DFT results

Calculations on a 3-atom Sn cluster on Si(111), with one H on each top Si atom (lowest form found, unreacted with the surface) with DFT-PBEsol (remark: the same calculation in r2SCAN+rVV10 missed its lab check; rests on an intact structure that is metastable against reacting with the surface; the program warned about an electronic state; a cluster changed between flat and heaped in this method) yield a cluster binding energy per atom with respect to atoms in vacuum (> 0 if bound) of 2.32 eV. With PBEsol ΔSCF on r²SCAN+rVV10 geometries, we obtain for an O atom (bonded to H and C, and to Zn of the surface; donating an H bond to O) of intact adsorbed MeOH on bare a-InGaZnO4 (at a coverage of 0.86/nm²) (remark: not checked against measurements; one small patch, and a learned potential made the glass) an O 1s BE shift from O bonded to H and C in methanol vapor of -0.13 eV. Calculations on an ordered monolayer of the thiol C12H23F3S (R-SH → RS* + ½ H2, R = 12,12,12-trifluorododecyl) on pristine Cu(100) (3.16 molecules/nm², 1 per cell) with BEEF-vdW on rev-vdW-DF2 geometries (remark: not checked against measurements; without the metal adatoms that real thiolates bind) yield an energy change per molecule on reaction of the gas with the uncoated surface (negative if energy is released) of -1.93 eV. With DFT (r2SCAN), we obtain for In-site-doped InGaZnO4 (R3m, Zr/(Zr + In) = 6.25 at.%, N_Zr = 7.7×10²⁰ cm⁻³) (crystalline, separate Ga and Zn layers, periodic dopants (q = 0), undoped r2SCAN cell, w/o SOC) (remark: the same calculation in HSE06 missed its lab check) a m*_opt ∥ c (undoped host, rigid bands, same n) of 0.395 m_e and an optical effective mass normal to c of the undoped host at the same electron density in the rigid-band approximation of 0.389 m_e. Calculations on [MoO2(C4H3O5)(OH)]²⁻ dissolved in water (distorted octahedral, singlet, ligand bound by 1 alcohol O and 2 carboxyl O; ligand, in any protonation state: L-malate) with ωB97M-V/SMD//B3LYP-D4 with no outer waters yield a Wiberg bond order from Mo to the ligand's alcohol O of 0.71, a WBI_min(Mo–O_carboxyl) of 0.23, a highest Wiberg bond index for coordination of the ligand's carboxyl oxygen to molybdenum of 0.25, a lowest Mo–oxo Wiberg bond index of 1.63, a highest Mo–oxo Wiberg bond order of 1.65 and a bond order between molybdenum and coordinated OH⁻ from Wiberg analysis of 0.73. Calculations on the reaction CoCp(CO)2 → Co(CO)2* + C5H5* (CoCp(CO)2 = dicarbonyl(cyclopentadienyl)cobalt) on TiN(100) (clean surface) (1.16 nm² supercell, gas pressure 10 Pa) with transition-state theory on r²SCAN+rVV10 (remark: this method missed its lab check on sticking probabilities; a higher saddle may lie on the way; a lower path may exist; the adsorbed molecule has a nearly broken bond; the product can fall back, so it assumes a further step that takes 1 s; the saddle may be that of another motion) yield a log10 of the net turnover frequency in s⁻¹ at 150 °C, neglecting competing reactions of -14.2, a log10 of the net turnover frequency in s⁻¹ at 250 °C, neglecting competing reactions of -11.5, a log10 of the net turnover frequency in s⁻¹ at 350 °C, neglecting competing reactions of -9.7 and a log10 of the net turnover frequency in s⁻¹ at 450 °C, neglecting competing reactions of -8.3. Calculations on B on the Si site (B_Si) in sinoite (Si2N2O) (charge 0, spin 1/2, about C1 symmetry, nucleus: O with 1 B at 1.45 Å and 1 Si at 1.62 Å, 2.45 Å from the atom with the most spin) with hybrid DFT (HSE06) yield a smallest-magnitude principal value of the ¹⁷O hyperfine tensor of -10.5 MHz, an intermediate-magnitude principal value of the ¹⁷O hyperfine tensor of -10.7 MHz, a ¹⁷O A-tensor eigenvalue of largest magnitude of -33.1 MHz and a core-polarisation term of the isotropic ¹⁷O HFCC of 5.91 MHz. With transition-state theory on HSE06-D3(BJ)//r²SCAN+rVV10, we obtain for HfCl4 adsorbed on a full inhibitor layer of aniline (bound by aniline + OH* → C6H6N* + H2O; 2.7 per nm²), less one molecule per cell, on amorphous TiO2 surface bearing 4.1 OH groups per nm² (A = 1.46 nm² per cell) (remark: not checked against measurements; one patch of a glass that a learned potential made; with estimated vibrations) an activation energy of non-dissociative desorption at 250 °C (Arrhenius) of 2.74 eV, a log10 of the molecular desorption rate constant in s⁻¹ at 150 °C of -14.8, a log10 of the molecular desorption rate constant in s⁻¹ at 250 °C of -8.6 and a log10 of the molecular desorption rate constant in s⁻¹ at 350 °C of -4.3.